Simulation summary

According to DFT (r2SCAN), monoclinic CoNi3GaGe3 (Pm, no. 6) (remark: the magnetic order is undecided) has a net spin moment of 0.00 Bohr magnetons per atom. According to r2SCAN+rVV10, rhombohedral Sr3N2H4 (R-3m, no. 166) has a net spin moment of 0.00 Bohr magnetons per atom. At the DFT (r2SCAN) level, tetragonal TbNiB (P4/nmm, no. 129) (remark: 4f moments left out; the magnetic order is undecided) shows a net spin moment of 0.09 Bohr magnetons per atom. At the r2SCAN+D4 level, bismuthinite (Bi2S3) shows a net spin moment of 0.00 Bohr magnetons per atom. According to DFT (r2SCAN), rhombohedral Bi2(SO4)3 (R-3, no. 148) has a net spin moment of 0.00 Bohr magnetons per atom. According to DFT (PBEsol), hexagonal Pr6Y17Mg4Pt7 (P63mc, no. 186) (remark: 4f moments left out) has a net spin moment of 0.00 Bohr magnetons per atom. At the DFT (r2SCAN) level, monoclinic LaBiO4 (P2/c, no. 13) shows a net spin moment of 0.00 Bohr magnetons per atom. According to DFT (r2SCAN), hexagonal Mg3Ni5Pt (P6322, no. 182) (remark: the magnetic order is undecided) has a net spin moment of 0.16 Bohr magnetons per atom. At the DFT (r2SCAN) level, orthorhombic K5BaPd9Se12 (Fmm2, no. 42) shows a net spin moment of 0.00 Bohr magnetons per atom. According to DFT (r2SCAN), orthorhombic KGdHfO4 (Pnma, no. 62) has a net spin moment of 0.00 Bohr magnetons per atom. At the DFT (r2SCAN) level, hexagonal W4Si8N16F (P-6m2, no. 187) shows a net spin moment of 0.00 Bohr magnetons per atom. At the DFT (r2SCAN) level, tetragonal Ca6MgCu22 (I4mm, no. 107) shows a net spin moment of 0.00 Bohr magnetons per atom. According to hybrid DFT (HSE06), Cu2MoO5 (C2/m) has a net spin moment of 0.00 Bohr magnetons per atom. According to HSE06+D3, tetragonal Cu3PSe4 (I-42m, no. 121) has a net spin moment of 0.00 Bohr magnetons per atom. At the r2SCAN+U level, triclinic CuWO4 shows a net spin moment of 0.00 Bohr magnetons per atom. According to DFT (r2SCAN), orthorhombic WCoIr2 (Cmcm, no. 63) has a net spin moment of 0.00 Bohr magnetons per atom. At the DFT (r2SCAN) level, rhombohedral Pb3Ta4O13 (R3m, no. 160) shows a net spin moment of 0.00 Bohr magnetons per atom. At the DFT (r2SCAN) level, rhombohedral Ta2VCdP2S2 (R-3m, no. 166) shows a net spin moment of 0.00 Bohr magnetons per atom. At the hybrid DFT (HSE06) level, Gd2Zr2O7 (Fd-3m) shows a net spin moment of 0.00 Bohr magnetons per atom. At the DFT (LDA) level, WO3 (Amm2) shows a net spin moment of 0.00 Bohr magnetons per atom. According to r2SCAN+rVV10, monoclinic La3IrC4 (C2/m, no. 12) has a net spin moment of 0.00 Bohr magnetons per atom. At the r2SCAN+U+rVV10 level, orthorhombic Lu2Cu2O5 (Pna21, no. 33) shows a net spin moment of 0.00 Bohr magnetons per atom. According to DFT (r2SCAN), LiSr2Mg2AlN4 (P21/c) has a net spin moment of 0.00 Bohr magnetons per atom. According to DFT (r2SCAN), tetragonal Co18Au20Ge3 (I4/mmm, no. 139) (remark: the magnetic order is undecided) has a net spin moment of 0.81 Bohr magnetons per atom.